First-principles data

aqueous [La(NO3)(OH)(H2O)6]⁺, distorted dodecahedral, singlet, ligand bound by 1 O; ligand, in any protonation state: nitrate | ωB97M-V/SMD//B3LYP-D4 with no outer waters | partial charge on La from IAO population analysis 1.73 e | q$_{IAO}$(NO$_{3}$ ligand) -0.75 e | mean IAO charge of the aqua ligands 0.11 e | IAO fragment charge of the hydroxido ligand -0.61 e | max q$_{IAO}$(H) 0.429 e